Simulation summary

Calculations on Nb4ZnGeC2 (P-6m2) (in the Nb4AlGeC2 lattice) with r2SCAN meta-GGA yield a resistivity ρ at 300 K of 79.2 μΩ·cm.